Q: What does HSE06 (relaxed in HSE06) give for H at an interstitial site in amorphous In-Zn oxide (In:Zn = 1:2 at. ratio) (156-atom sample no. 4) (remark: a learned potential made the glass; the activation energy is too high, to judge by measurements)?
A: The percolation threshold energy for long-range hopping above the most stable site, charge state +1 is 1.20 eV.

Task: estimate the r2SCAN meta-GGA result for H at an interstitial site in amorphous Ga-Zn oxide (Ga:Zn = 1:1 at. ratio) (162-atom sample no. 5) (remark: a learned potential made the glass; the activation energy is too high, to judge by measurements).
Answer: percolation threshold energy for long-range hopping above the most stable site, charge state +1 1.15 eV

Q: What does HSE06 (relaxed in HSE06) give for O vacancy in amorphous In–Ga–Zn–O with a cation ratio In:Ga:Zn of 1:4:1 (174-atom sample no. 3) (remark: a learned potential made the glass; not checked against measurements)?
A: The percolation threshold energy for long-range hopping above the most stable site, charge state +2 is 1.45 eV.

Task: estimate the HSE06 hybrid DFT result for O vacancy in amorphous In–Ga–Zn–O with a cation ratio In:Ga:Zn of 5:1:6 (162-atom sample no. 1) (remark: a learned potential made the glass; not checked against measurements; the highest saddle's energy is only estimated).
Answer: percolation threshold energy for long-range hopping above the most stable site, charge state +2 1.22 eV

Task: estimate the HSE06 (relaxed in HSE06) result for O vacancy in amorphous In–Ga–Zn–O with a cation ratio In:Ga:Zn of 3:1:1 (168-atom sample no. 5) (remark: a learned potential made the glass; not checked against measurements; corrected for the glass's own relaxation).
Answer: percolation threshold energy for long-range hopping above the most stable site, charge state +2 0.90 eV

Q: What does HSE06 (relaxed in HSE06) give for interstitial H in a-InGaZnO₄ cooled at a rate of 270 K ps⁻¹ (168-atom sample no. 4) (remark: a learned potential made the glass; the activation energy is too high, to judge by measurements; the highest saddle's energy is only estimated)?
A: The percolation threshold energy for long-range hopping above the most stable site, charge state +1 is 1.45 eV.

Task: estimate the HSE06 (relaxed in HSE06) result for oxygen vacancy in amorphous mixed In–Zn oxide, metal ratio In:Zn = 1:3 (153-atom sample no. 4) (remark: a learned potential made the glass; not checked against measurements).
Answer: percolation threshold energy for long-range hopping above the most stable site, charge state +2 1.19 eV

Q: What does HSE06 hybrid DFT give for an O vacancy in amorphous In-Ga-Zn oxide (In:Ga:Zn = 1:2:1) (171-atom sample no. 4) (remark: a learned potential made the glass; not checked against measurements; corrected for the glass's own relaxation)?
A: The percolation threshold energy for long-range hopping above the most stable site, charge state +2 is 1.86 eV.

Task: estimate the HSE06 hybrid DFT result for O vacancy in amorphous In–Ga–Zn–O with a cation ratio In:Ga:Zn of 2:3:1 (mean over samples) (remark: a learned potential made the glass; not checked against measurements).
Answer: percolation threshold energy for long-range hopping above the most stable site, charge state +2 1.56 eV

Task: estimate the r2SCAN meta-GGA result for O vacancy in amorphous In–Ga–Zn–O with a cation ratio In:Ga:Zn of 4:1:1 (mean over samples) (remark: a learned potential made the glass; not checked against measurements).
Answer: percolation threshold energy for long-range hopping above the most stable site, charge state +2 1.31 eV

Task: estimate the r2SCAN meta-GGA result for an O vacancy in amorphous In-Ga-Zn oxide (In:Ga:Zn = 1:3:2) (168-atom sample no. 7) (remark: a learned potential made the glass; not checked against measurements).
Answer: percolation threshold energy for long-range hopping above the most stable site, charge state +2 1.26 eV

Task: estimate the DD-PBE0 result for an O vacancy in amorphous In-Zn oxide (In:Zn = 5:1) (174-atom sample no. 5) (remark: a learned potential made the glass; not checked against measurements; corrected for the glass's own relaxation).
Answer: percolation threshold energy for long-range hopping above the most stable site, charge state +2 1.10 eV

Task: estimate the HSE06 (relaxed in HSE06) result for oxygen vacancy in amorphous mixed In–Ga oxide, metal ratio In:Ga = 2:1 (180-atom sample no. 4) (remark: a learned potential made the glass; not checked against measurements).
Answer: percolation threshold energy for long-range hopping above the most stable site, charge state +2 1.46 eV

Q: What does HSE06 (relaxed in HSE06) give for an O vacancy in amorphous In-Ga-Zn oxide (In:Ga:Zn = 2:1:1) (171-atom sample no. 7) (remark: a learned potential made the glass; not checked against measurements; corrected for the glass's own relaxation)?
A: The percolation threshold energy for long-range hopping above the most stable site, charge state +2 is 1.22 eV.

Task: estimate the HSE06 (relaxed in HSE06) result for H_i defect in amorphous In-Ga-Zn oxide, cation ratio In:Ga:Zn = 2:1:3 (162-atom sample no. 3) (remark: a learned potential made the glass; the activation energy is too high, to judge by measurements).
Answer: percolation threshold energy for long-range hopping above the most stable site, charge state +1 1.30 eV

Q: What does DD-PBE0 give for O vacancy in amorphous In–Ga–Zn–O with a cation ratio In:Ga:Zn of 3:2:1 (mean over samples) (remark: a learned potential made the glass; not checked against measurements)?
A: The percolation threshold energy for long-range hopping above the most stable site, charge state +2 is 1.41 eV.